DFT results

PBEsol predicts that Ag substituting for Ni in Pt7Ni (Fm-3m) (1 in 4) has a density of states within about 0.4 eV of the Fermi level of 1.392 states/eV per atom, a spin polarisation near the Fermi level of -19.56 %, a net spin moment of the cell of 5.74 μB and a largest spin moment on one atom of 0.924 μB.